We ran DFT (PBE) on CuSnF6 (space group P-1, no. 2) and found that its calculated E_g is 0.31 eV.
We ran a learned potential, on a structure that the potential relaxed and DFT didn't on Cs2BeCrCl6 (space group P-1) and found that its MLIP-relaxed volume (no DFT relaxation) is 27.64 Å³ per atom, its MLIP formation energy (MLIP-relaxed structure, no DFT relaxation) is -1.919 eV/atom and its machine-learned force field energy above the hull of competing phases (MLFF-optimised geometry, not optimised by DFT) is 9 meV per atom.
We ran DFT (r2SCAN) on Rb2GaB5O10·4H2O (space group C2221) and found that its density is 2.53 g/cm^3, its energy relative to the most stable decomposition products is 13 meV per atom and its energy of cohesion is 5.05 eV/atom.
We ran hybrid DFT (HSE06) on In4SbAs3 (space group P-43m, no. 215) and found that its calculated E_g is 0.14 eV.
We ran r²SCAN+rVV10 on Mg2Cd2O3(OH)2 (space group P-3m1) and found that its shear modulus G is 57 GPa and its Young's modulus is 142 GPa.
When Ti3Pt3Al2 (space group P63/mcm, no. 193) is calculated with DFT (PBE), the net spin moment is 0.00 Bohr magnetons per atom.
When CdAs2 (space group Pna21) is calculated with DFT (r2SCAN), the r2SCAN electronic dielectric constant is 10.51. Measurements on CdAs2 (I4122) find an electronic permittivity of 10 (high-frequency reflectivity).
When TlPbBrCl2 (space group Cmcm, no. 63) is calculated with DD-RSH-CAM with spin-orbit coupling, the calculated E_g is 3.49 eV.
When (H3O)CoCl3 (space group P63, no. 173) is calculated with DFT (r2SCAN), the net spin moment is 0.00 Bohr magnetons per atom.
When LiGeI3 (space group P3m1, no. 156) is calculated with hybrid DFT (HSE06), the calculated direct band gap is 2.47 eV.
When Ag2AuTl2In4 (space group I4/mmm, no. 139) is calculated with DFT (r2SCAN), the density is 9.45 g/cm^3, the energy relative to the most stable decomposition products is 53 meV per atom, the energy of cohesion is 2.63 eV/atom and the electronic density of states at the Fermi level N(E_F) is 0.37 per eV per atom.
When Cs3BaCa2Bi3 (space group Pmmn, no. 59) is calculated with r²SCAN+rVV10, the enthalpy of formation is -0.89 eV/atom.